At the SevenNet-0 (machine-learned potential) level, ZnIn4P4S (R3m) shows a formation energy of -0.30 eV per atom.